Calculated properties

formula	space group	system	method	remark	result
single N-for-O substitution in an amorphous oxide with cation composition In:Ga:Zn = 4:1:1	-	on a threefold O site with In neighbors at 2.08, 2.12 and 2.13 Å in the pristine host, Fermi energy at the conduction band edge, with respect to ½N2 and ½O2	HISS	a learned potential made the glass; not checked against measurements, and a related check on crystals missed; one site in one model	formation energy (charge +1) 5.76 eV; formation energy (charge -1) 4.85 eV
third intermediate in the aqueous cleavage of the Si-O bond of Si(OSiH3)F2-OSiH3 (a cluster model of SiO2) by F⁻	-	3 further explicit waters, etchant at 1 mol/L, associative path; at this point: adduct	B3LYP-D4/C-PCM	-	Si-O distance (bond to the leaving group) 1.957 Å
F-covered monoclinic HfO2(-111), 18.3 F atoms/nm²	-	ligand transfer F* + Zn(CH3)2 → CH3* + ZnF(CH3), which hands CH3 to a top Hf atom (originally bonded to 5 F and 3 O), simulation cell with a 1.31 nm² cross-section parallel to the surface	rev-vdW-DF2//r2SCAN+rVV10	not checked against measurements; the starting site has a lower form; the surface is metastable, as it has a lower form	adsorption energy before reaction (negative if bound) -0.31 eV; reaction energy (from the separated reactants to the separated products) 1.19 eV; reaction energy (from the separated reactants to the adsorbed products, before desorption) -0.32 eV; desorption energy of the gaseous product 1.52 eV
α-GaN	-	Pd-on-Ga substitution, lowest-energy configuration for each charge state	HSE06	not checked against measurements	relaxation volume (charge 0) 5.3 Å³; slope of the formation energy with tensile biaxial strain in the (001) plane (charge 0) -96 meV/%; slope of the formation energy with tensile strain under uniaxial stress along [100] (charge 0) -33 meV/%
clean Cu(111)	-	dichlorobis(cyclopentadienyl)hafnium adsorbed on a full inhibitor layer of aniline (bound by aniline → C6H6N* + ½ H2; 5.4 per nm²), less one molecule per cell,, cell footprint 1.48 nm²	r2SCAN+rVV10	-	shortest distance from the molecule's Hf to an inhibitor's H 3.28 Å; height of the precursor's Hf above the undisturbed layer's top heavy atom 3.6 Å; net Bader charge of the adsorbed molecule 0.00 e
a free-standing (101) film of 4 cation layers cut from anatase (I41/amd) TiO2	-	2×1 cell, with 2 HF taken up on each face per 39 Å² cell	r2SCAN+rVV10	not checked against measurements	mean cation Bader charge in cation layer 1 (counted from the surface, mean of both faces) 2.38 e; mean cation Bader charge in cation layer 2 (counted from the surface, mean of both faces) 2.36 e
amorphous AlOF	-	reaction Al* + 3 F* + 2 NH3(g) → Al vacancy + AlF3(NH3)2(g) at a top Al atom (originally bonded to 4 F and 2 O), in a rebuilt form of the surface, 1.39 nm² cell	r2SCAN+rVV10	not checked against measurements; one site of one small amorphous model	overall reaction energy per atom removed 2.74 eV
the aqueous reaction H2O2 + SiH(OH)3 → H2O + Si(OH)4	-	undissociated molecules at 1 mol/L in pure water, no explicit solvent	PBE0-D3(BJ)/SMD//B3LYP-D4	checked against only a few measurements	Gibbs energy of reaction at 25 °C -440.1 kJ/mol
CCCHCHCC adsorbed on the Al/Ir-terminated IrAl(110) surface	-	-	RPBE//rev-vdW-DF2	the same calculation in rev-vdW-DF2 missed its lab check	formation energy (against CH4(g) and H2(g)) 10.16 eV
CHC(C)O* → CC(C)O* + H* on Ru(10-15)	-	-	harmonic transition-state theory on optB88-vdW//rev-vdW-DF2	the same calculation in rev-vdW-DF2 missed its lab check on barriers	log10 of the forward rate constant in s⁻¹ (200 °C) 6.9; log10 of the forward rate constant in s⁻¹ (300 °C) 8.1; log10 of the forward rate constant in s⁻¹ (400 °C) 8.9; log10 of the backward rate constant in s⁻¹ (300 °C, per site at unit coverages) 7.7
H-covered Si(001)-2×1, strained by −1.5% in its plane	-	reaction H* + H* → H2(g) (recombinative desorption) at neighbouring atoms of two dimers in one row (Si-H and Si-H), 2.29 nm² cell	r2SCAN+rVV10	this method missed its lab check on barriers	activation barrier 2.34 eV; reverse barrier (from the adsorbed products) 0.05 eV; overall barrier (largest rise from any state to a later one, desorption included) 2.34 eV
SrPt3Al2	P6/mmm	-	r2SCAN + spin-orbit coupling	not checked against measurements; the lattice has imaginary phonons at 295 K in one or more functionals	ballistic conductance per area (across the (0001) plane) 0.672 ×10¹⁵ S/m²; ballistic conductance per area (across the (10-10) plane) 0.217 ×10¹⁵ S/m²; ballistic conductance per area (across the (11-20) plane) 0.228 ×10¹⁵ S/m²; ballistic conductance per area (across the (10-11) plane) 0.563 ×10¹⁵ S/m²; ballistic conductance per area (mean over all planes) 0.417 ×10¹⁵ S/m²
a free-standing (110) film of 8 cation layers cut from polar orthorhombic (Pca21) ZrO2	-	polar axis c, with 1 NH3 taken up on each face per 37 Å² cell	r2SCAN+rVV10	not checked against measurements	surface stress along the cell's 5.08 Å edge (positive if tensile) -1.91 N/m; surface stress perpendicular to the cell's 5.08 Å edge (positive if tensile) 0.65 N/m; magnitude of the shear surface stress along the cell's 5.08 Å edge 0.01 N/m
a-In-Zn-O (cation ratio In:Zn = 1:5)	-	O atom (bonded to 2 In and 2 Zn; 3.82 Å from the defect) at interstitial H (charge -1; as a hydroxyl; nearest metals Zn at 2.3 Å, Zn at 2.3 Å, In at 2.5 Å, Zn at 2.6 Å and Zn at 2.6 Å)	r²SCAN	such values missed their lab check; a learned potential made the glass; it may ionize in a larger cell; metals trap two of the electrons, and in HSE06 such forms are almost never as stable as charge +1; includes a lasting rearrangement of the glass	quadrupole coupling C_Q of ¹⁷O 2.22 MHz; field-gradient asymmetry η 0.38
gaseous NiMe2	-	name: dimethylnickel	ωB97M-V//ωB97X-D3(BJ)	not checked against measurements; a ground state's spin is unsure; spin-contaminated	vertical ionization energy 8.77 eV
C2H2 adsorbed on the Ni(111) surface	-	-	rev-vdW-DF2	this method missed its lab check	adsorption energy (negative if bound) -2.83 eV; formation energy (against CH4(g) and H2(g)) 1.68 eV
gas-phase dissociative electron attachment e⁻ + TeH(tBu) → Te(tBu) + H⁻	-	-	CCSD(T)//ωB97X-D3(BJ)	not checked against measurements	thermochemical threshold energy at 0 K 2.01 eV
dysprosium-doped HfO2, antipolar orthorhombic phase (Pbca), 12.5% of cation sites doped, 3.12% of oxygen sites vacant as compensation	-	σ = 0, single SQS configuration, Hf28Dy4O62	PBEsol	not checked against measurements; 4f levels left out	computed band gap (counting any defect levels) 3.85 eV
reaction SiI2* → SiI* + I* on Si-terminated ZrSi2(021) (axes c < a < b)	-	-	optB88-vdW//rev-vdW-DF2	the same calculation in rev-vdW-DF2 missed its lab check	activation barrier from the adsorbed reactant 0.01 eV; energy of the transition state relative to the gas-phase reactant -2.43 eV
monoclinic Ga2O3	-	vacancy-mediated Zn diffusion on the Ga sublattice, path: the lowest for long-range travel along one line, charge -4	r²SCAN	the pair may not be bound; a rival form or path lies close; not checked against measurements	lowest principal value of the saddle's elastic dipole less the ground state's orientation average (positive if it expands the crystal) -7.5 eV; middle principal value of the saddle's elastic dipole less the ground state's orientation average (positive if it expands the crystal) 0.8 eV; highest principal value of the saddle's elastic dipole less the ground state's orientation average (positive if it expands the crystal) 15.2 eV
reaction of [TiO(H2O)5]²⁺ with C5H8O2 in water to give [Ti(C5H7O2)(OH)(H2O)3]²⁺ and 2 H2O	-	ligand, in any protonation state: acetylacetonate	r2SCAN-D4/SMD//B3LYP-D4 with no outer waters	not checked against measurements, and ωB97M-V/SMD's mean absolute error on binding constants is 8.1 log units	log10 of the equilibrium constant at 25 °C 7.6
TiN(100) (clean surface)	-	reaction Mo(cht)(CO)3 → C10H7MoO3* + H* (by C-H scission, on the surface's metal atoms; Mo(cht)(CO)3 = tricarbonyl(cycloheptatriene)molybdenum), 10 Pa gas pressure, 1.16 nm² cell	transition-state theory on optB88-vdW//r2SCAN+rVV10	r2SCAN+rVV10 missed its lab check on sticking probabilities; assumes that the H is carried off; the adsorbed molecule has a nearly broken bond; with estimated vibrations	log10 of the net rate per site in s⁻¹, ignoring competing reactions (150 °C) -6.5; log10 of the net rate per site in s⁻¹, ignoring competing reactions (250 °C) -2.9; log10 of the net rate per site in s⁻¹, ignoring competing reactions (350 °C) -0.5; log10 of the net rate per site in s⁻¹, ignoring competing reactions (450 °C) 0.3
gaseous Ni(CO)	-	name: carbonylnickel	r2SCAN-D4//ωB97X-D3(BJ)	not checked against measurements; the double hybrid and the other functionals disagree	vertical ionization energy 8.11 eV
glassy Si3N4	-	reaction Si-N + HCl → Si-Cl + H-N of one molecule with one Si-N bond, representative scissile bond of 1.68 Å, attacked Si center 4-fold coordinated by N, departing N 3-fold by Si, angled 126° and 137° from that bond	rev-vdW-DF2 on r2SCAN+rVV10 geometries	the same calculation in r2SCAN+rVV10 missed its lab check on reaction energies; a learned potential made the glass; other bonds change too; the molecule splits at another bond first; the attacked bond doesn't fully break	reaction energy (from the free gas and the empty glass, negative if favourable) 3.39 eV